Crystal  Case  Theory  Remark  Long-range Em from the lowest-energy site in the +1 charge state [eV]
interstitial H in amorphous In-Si-Zn oxide (In:Si:Zn = 3:1:2)  145-atom sample no. 4  HSE06  a learned potential made the glass; the activation energy is too high, to judge by measurements on In-Ga-Zn oxides  1.16